CuPd₂Fe in P4/mmm, +1.5% uniaxial deformation along [001] / r2SCAN+rVV10 / mean density of states in a window of roughly ±0.2 eV centred on EF 0.554 states/eV per atom / ⟨vF⟩ 5.272 10⁵ m/s / spin polarisation in the vicinity of the Fermi level -52.98 % / max. atomic spin moment ms 3.339 Bohr magnetons / ΔE vs. the undeformed cell 0.522 meV atom⁻¹ / uniaxial normal stress (compression negative) 1.032 GPa
Pt3Pd6Tl2Cd in C2/m / rVV10 / mean density of states in a window of roughly ±0.4 eV centred on EF 0.824 states/eV per atom
Cs2Li4AsSb in Pmm2 / MACE-MPA-0 (machine-learned potential) / cell volume per atom 30.2 Å3/atom
ordered Nb₀.₅Ta₀.₅Al in Cmmm / r2SCAN meta-GGA / mean density of states in a window of roughly ±0.2 eV centred on EF 0.448 states/eV per atom / ⟨vF⟩ 5.287 10⁵ m/s / direction-averaged Drude plasma frequency 5.655 eV / ⟨ρλ⟩ (orientational average) 11.44 10⁻¹⁶ Ω m²
Na2Au2Ba2TeSe3 in P1 / DFT-LDA (remark: doubtful: it includes the strain energy of another functional's geometry) / E_form -1.09 eV per atom
WInAlO₆ in P312, biaxially strained by -2% in the (101̄0) plane / BEEF-vdW / cell volume per atom 10.6 Å3/atom
RhLaTe in F4̄3m / r2SCAN meta-GGA / cell volume per atom 25.5 Å3/atom
Ge4S6SeTe in R3m / r2SCAN meta-GGA / density 4.484 g/cc / mean nearest-neighbour (NN) spacing 2.458 Å / a-axis length 7.237 Å / lattice constant c 16.89 Å / average distance from the Ge site to its 6 nearest neighbors 2.490 Å